DFT results

TiN (Fm-3m, #225), random distribution of F on the N sublattice, c = 12.0/100 per lattice site, or 24% relative to N sites only, static ions, directional average / LDA + Kubo-Greenwood on PBEsol geometries / residual resistivity 110 μΩ cm / residual resistivity per defect concentration 9.2 μΩ cm per % of sites
Al3Ti (I4/mmm), randomly placed interstitial N atoms, D022 structure, 6.2 per 100 lattice sites, atoms at rest, averaged over directions / r2SCAN + Kubo-Greenwood on PBEsol geometries (remark: not checked against measurements) / residual resistivity 106 μΩ cm / residual resistivity per defect concentration 17 μΩ cm per % of sites
Ta (Im-3m, #229), random distribution of Hf on the Ta sublattice, concentration of 12.0 per 100 host sites, no thermal vibrations, isotropic average / LDA + Kubo-Greenwood on PBEsol geometries / residual resistivity 10.4 μΩ cm / residual resistivity per defect concentration 0.87 μΩ cm per % of sites
Al3Sc (Pm-3m, #221), random distribution of Sb on the Al sublattice, c = 2.9/100 per lattice site, or 4% relative to Al sites only, static ions, directional average / PBEsol + Kubo-Greenwood (remark: the extrapolation to zero broadening is over 20% unsure) / residual resistivity 9.0 μΩ cm / residual resistivity per defect concentration 3.1 μΩ cm per % of sites
RuAl (Pm-3m, #221), random distribution of interstitial boron, concentration of 6.1 per 100 host sites, no thermal vibrations, isotropic average / LDA + Kubo-Greenwood on PBEsol geometries (remark: not checked against measurements) / residual resistivity 18.8 μΩ cm / residual resistivity per defect concentration 3.1 μΩ cm per % of sites
NiAl (Pm-3m), randomly placed Re atoms on Ni sites, 2.8 per 100 lattice sites, or 6% of the Ni sites, atoms at rest, averaged over directions / PBEsol + Kubo-Greenwood / residual resistivity 25.0 μΩ cm / residual resistivity per defect concentration 8.8 μΩ cm per % of sites
W60B15N25 with an amorphous structure, generated by the melt-quench method, ionic motion neglected / PBEsol + Kubo-Greenwood (remark: the same calculation in r2SCAN missed its lab check on glasses; some light atoms bonded to each other; a learned potential made the glass) / residual resistivity 177 μΩ cm
Ru35Zr65 with an amorphous structure, generated by the melt-quench method, ionic motion neglected / LDA + Kubo-Greenwood on PBEsol geometries (remark: the same calculation in r2SCAN missed its lab check on glasses; not fully relaxed; a learned potential made the glass) / residual resistivity 137 μΩ cm
TiSi2 (Fddd, #70), random distribution of Rh on the Ti sublattice, c = 11.9/100 per lattice site, or 36% relative to Ti sites only, static ions, directional average / LDA + Kubo-Greenwood on PBEsol geometries / residual resistivity 257 μΩ cm / residual resistivity per defect concentration 22 μΩ cm per % of sites
Mo (Im-3m, #229), random distribution of Ta on the Mo sublattice, concentration of 12.0 per 100 host sites, no thermal vibrations, isotropic average / PBEsol + Kubo-Greenwood (remark: the extrapolation to zero broadening is over 20% unsure; spin-orbit coupling, which is left out, would probably raise it) / residual resistivity 4.2 μΩ cm / residual resistivity per defect concentration 0.35 μΩ cm per % of sites
W54B36N10 with an amorphous structure, generated by the melt-quench method, ionic motion neglected / PBEsol + Kubo-Greenwood (remark: the same calculation in r2SCAN missed its lab check on glasses; some light atoms bonded to each other; a learned potential made the glass) / residual resistivity 173 μΩ cm
PtAl2 (Fm-3m), randomly placed Pt vacancies, 5.8 per 100 lattice sites, or 17% of the Pt sites, atoms at rest, averaged over directions / r2SCAN + Kubo-Greenwood on PBEsol geometries (remark: spin-orbit coupling, which is left out, would probably raise it) / residual resistivity 27.6 μΩ cm / residual resistivity per defect concentration 4.8 μΩ cm per % of sites
Ir (Fm-3m, #225), random distribution of Ru on the Ir sublattice, concentration of 12.0 per 100 host sites, no thermal vibrations, isotropic average / r2SCAN + Kubo-Greenwood on PBEsol geometries (remark: spin-orbit coupling, which is left out, would probably raise it) / residual resistivity 1.8 μΩ cm / residual resistivity per defect concentration 0.15 μΩ cm per % of sites
Ru54Si36O10 with an amorphous structure, generated by the melt-quench method, ionic motion neglected / PBEsol + Kubo-Greenwood (remark: the same calculation in r2SCAN missed its lab check on glasses; its elements have begun to separate, so it may depend on the cell's size; a learned potential made the glass) / residual resistivity 241 μΩ cm
CoSi2 (Fm-3m, #225), random distribution of Sn on the Si sublattice, c = 12.1/100 per lattice site, or 18% relative to Si sites only, static ions, directional average / r2SCAN + Kubo-Greenwood on PBEsol geometries (remark: over 15% unsure, as the sampled cells differ) / residual resistivity 26.2 μΩ cm / residual resistivity per defect concentration 2.2 μΩ cm per % of sites
NiSi (Pnma, #62), random distribution of Ag on the Ni sublattice, c = 3.1/100 per lattice site, or 6% relative to Ni sites only, static ions, directional average / r2SCAN + Kubo-Greenwood on PBEsol geometries (remark: the extrapolation to zero broadening is over 20% unsure; may be somewhat high, as the method gives the perfect crystal a resistivity too) / residual resistivity 6.0 μΩ cm / residual resistivity per defect concentration 1.9 μΩ cm per % of sites